Simulation summary

## SnGe3CSi7 [Cm]
r2SCAN results
remark: doubtful: it includes the strain energy of another functional's geometry
alloy formation enthalpy from the Cm parent compounds SnGe4Si7 and SnC4Si7: 86.33 meV per atom